{"compound": "HfNiPtPd", "space_group": "No. 47", "method": "GGA-PBEsol", "lowest optical phonon at the zone centre (negative if imaginary) [cm⁻¹]": 110.2, "electron-phonon coupling constant λ": 0.050, "electrons' mean free path at 300 K [nm]": 66.07}
{"compound": "Ga6As5Sb", "space_group": "No. 25", "method": "GGA-PBEsol", "elastic Debye temperature [K]": 313.4}
{"compound": "RbKNaP", "space_group": "P63mc", "method": "PET-OMat-S (machine-learned potential)", "volume [Å³/atom]": 33.6}
{"compound": "TiTe2", "space_group": "P63mc", "system": "+4.5% biaxial strain in the (0001) plane", "method": "r2SCAN+D3(BJ)", "lowest optical phonon at the zone centre (negative if imaginary) [cm⁻¹]": 19.54}
{"compound": "FrNa2AsTe4", "space_group": "No. 121", "method": "PET-MAD-S 1.6 (machine-learned potential)", "volume [Å³/atom]": 40.8}
{"compound": "ordered W0.25Mo0.75C", "space_group": "No. 25", "method": "GGA-PBEsol", "density of states within about 0.2 eV of the Fermi level [states/eV per atom]": 0.201, "shear modulus (Hill average) [GPa]": 269.2, "Young's modulus (Hill average) [GPa]": 653.9, "Poisson's ratio (Hill average)": 0.215, "longitudinal speed of sound in a polycrystal [km/s]": 8.365, "transverse speed of sound in a polycrystal [km/s]": 5.042}
{"compound": "SrCa2SSe2", "space_group": "No. 71", "system": "-3.6% biaxial strain in the (001) plane, other dimensions held", "method": "r2SCAN+D3(BJ)", "mean electronic relative permittivity": 4.984, "long-wavelength refractive index (mean over directions)": 2.232}
{"compound": "AuGaSe2", "space_group": "R-3m", "method": "PET-OMat-S (machine-learned potential)", "remark": "without LO-TO splitting", "highest zone-center phonon frequency [cm-1]": 250}